orthorhombic Ga₈Cu₃Sc₃ [Immm] | DFT-r2SCAN | mean imaginary part of the interband dielectric function from 800 to 2500 nm: 38
tetragonal CuLi₃At₄ [I4̄2m] | r2SCAN+rVV10 | V/N: 33.8 Å³ per atom
La2ZnSe4 [Fd-3m] | r2SCAN+rVV10 | V/N: 30.0 Å³ per atom
γ-MoNa₂O₄ | DFT-r2SCAN | average volume of sodium atoms by Bader partitioning: 9.0 Å^3 | average volume of molybdenum atoms by Bader partitioning: 11.1 Å^3 | average volume of oxygen atoms by Bader partitioning: 18.7 Å^3
NaCa5O6 [C2/m] | DFT-r2SCAN | mean Bader charge on sodium atoms: 0.85 e | mean Bader charge on calcium atoms: 1.53 e | mean Bader charge on oxygen atoms: -1.42 e
hexagonal Ga₆La₂Sr [P6/mmm] | DFT-r2SCAN | Sr 4d contribution to N(EF) in states per eV per Sr atom: 0.50 | La 5d contribution to N(EF) in states per eV per La atom: 0.90 | La 4f contribution to N(EF) in states per eV per La atom: 0.065 | Ga 4s contribution to N(EF) in states per eV per Ga atom: 0.014 | Ga 4p contribution to N(EF) in states per eV per Ga atom: 0.27
monoclinic C₄H₁₂N₆NiS₂ [P2₁/c] | r2SCAN+rVV10 | electron band mass: 3.40 m₀
monoclinic FeCd₂BiO₆ [P2₁/c] | r2SCAN+U | formation energy: -1.33 eV atom⁻¹
tetragonal SnLa₄S₃ [I4/mmm] | r2SCAN+rVV10 | mean Bader charge on lanthanum atoms: 1.57 e | mean Bader charge on tin atoms: -1.74 e | mean Bader charge on sulfur atoms: -1.52 e
monoclinic AlMg₆Sr₂ [C2/m] | DFT-r2SCAN | reflectance (λ = 450 nm): 69 % | reflectance (λ = 550 nm): 70 % | reflectance (λ = 633 nm): 73 % | reflectance (λ = 650 nm): 73 %
tetragonal Al₂MgSe₄ [I4̄] | r2SCAN+rVV10 | electron band mass: 0.41 m₀
orthorhombic NiRaO₂ [Cmcm] | r2SCAN+U | electron band mass: 1.60 m₀